GdHg (Pm-3m), (110) surface, 15.7 Å film / HSE06 / density of states within about 0.2 eV of the Fermi level: 0.636 states/eV per atom / spin polarisation near the Fermi level: 15.59 % / largest spin moment on one atom: 7.451 μB